amorphous SiO2 with 4.1 OH per nm², reaction C5H13O2Si* + H2O → C5H14O3Si + H* at a full inhibitor layer of trimethoxy(propyl)silane (bound by Si(nPr)(OMe)3 + H* → SiC5H13O2* + CH4O; 2.8 per nm²), 1.45 nm² cell | r2SCAN+rVV10 (remark: one patch of a glass that a learned potential made; the slab has a lower form) | dTS(Si–O) of the bond formed in the reaction 1.77 Å | dTS(H–O) of the bond formed in the reaction 1.35 Å | dTS(O–H) of the bond cleaved in the reaction 1.08 Å | dTS(Si–O) of the bond cleaved in the reaction 2.15 Å | lower limit on the imaginary-mode wavenumber at the TS 445 cm^-1 | zero-point energy difference between the transition state and the separated reactants 0.02 eV
Si(111), with one CH3 on each top Si atom, etch step (*Si)3Si(CH3) + H2O(g) → (*Si)3Si(OH) + CH4(g) (H2O replacing CH3), surface unit cell of 1.15 nm² | r2SCAN+rVV10 | Si-O separation at the saddle point (bond formed in the reaction) 2.89 Å | C-H separation at the saddle point (bond formed in the reaction) 1.24 Å | O-H separation at the saddle point (bond broken in the reaction) 1.42 Å | Si-C separation at the saddle point (bond broken in the reaction) 2.26 Å | lower bound on the imaginary-mode wavenumber of the transition state 709 cm^-1